Calculated properties

iridium oxide (#136), Ca dissolved, rich limits from the elemental reference phases or the onset of spontaneous vacancy formation, neglecting secondary compound phases / optB86b-vdW on r2SCAN geometries (remark: the same calculation in r2SCAN missed its lab check; this route is in doubt) / equilibrium activation energy for diffusion by the Ir vacancy mechanism, relative to its most stable site (Ir-rich limit): 7.44 eV / activation energy for Ir-vacancy-mediated diffusion at equilibrium under O-rich conditions, referenced to the most stable site: 4.60 eV